{"formula": "2H-WSe2", "sg": "P63/mmc", "case": "N on Se's site, net spin 1 μB at charge 0 and 0 μB at charge -1", "xc": "DFT-HSE06", "remark": "such barriers missed their lab check, and real ones can be far lower", "nonradiative hole capture barrier in the Marcus approximation, charge state -1 before capture [eV]": 0.82}
{"formula": "rutile GeO2", "sg": "P42/mnm", "case": "N on O's site next to interstitial H, charge +1, Cs symmetry", "xc": "PBEsol at r2SCAN's lattice", "H–O bond length at the defect [Å]": 1.014, "d(H···O) from the defect H to the closest acceptor it faces [Å]": 1.814, "interatomic distance d_N–Ge from the defect N, averaged over 3 adjacent Ge atoms [Å]": 1.902}
{"formula": "N on O's site near the interface of amorphous HfO2 on amorphous InGa3Zn2O8", "case": "1.9 Å into the amorphous HfO2 from interface 1, at a site bonded to 3 Hf + 1 Zn", "xc": "DFT-HSE06", "remark": "one site in one model; includes a wider rearrangement of the stack; not converged with the cell's size; this method missed its lab check; includes rebonding", "total mass-weighted displacement, +4/-1 [amu^½ Å]": 41.3}
{"formula": "monoclinic ZrO2", "sg": "#14", "case": "complex of Si on the Zr site and Ge on the Zr site, charge -2, C1 symmetry, local vibrational mode: the highest of 3", "xc": "DFT-r2SCAN", "remark": "its lab check passed, but had no case like this; the structure may be metastable in r2SCAN", "isotopic shift Δν in the harmonic approximation (³⁰Si relative to ²⁸Si at the Si atom of the defect) [cm⁻¹]": -11.8}